- zinc-blende GaAs [F-43m], Cl on As's site, charge +1, spin 1/2, about C3v symmetry, nucleus: As with 4 Ga at 2.44 to 2.46 Å, 2.46 Å from the atom with the most spin, mean of 3 alike: PBEsol on HSE06 geometries (remark: this charge is never the stable one) quadrupole coupling constant e²qQ/h of ⁷⁵As -13.5 MHz, net unpaired spin inside the atomic Voronoi polyhedron 0.046 electrons
- beta-N4Si3 [P63/m], O_{i} defect, defect charge q = 0, orientation-averaged: PBEsol (partly with r2SCAN force constants) + T-matrix and Boltzmann transport (remark: the same calculation in r2SCAN missed its lab check; this method makes the pure crystal's conductivity far too high) lattice contribution to the thermal conductivity at 300 K with 1 × 10¹⁷ defects per cm³ 163 W/mK, κ_lat(300 K) at a defect concentration of 1×10¹⁸ cm⁻³ 162 W/mK, phonon contribution to the thermal conductivity at 300 K with 1 × 10¹⁹ defects per cm³ 151 W/mK, κ_latt(300 K) at a defect concentration of 1×10²⁰ cm⁻³ 108 W/mK, phononic thermal conductivity at 300 K with 1 × 10²¹ defects per cubic centimetre 52.5 W/mK